Computed values

crystal & symmetry & functional & volume [Å³ per atom] \\
\hline
Al2 Ga1 In1 Sb4 & No. 160 & rSCAN & 31 \\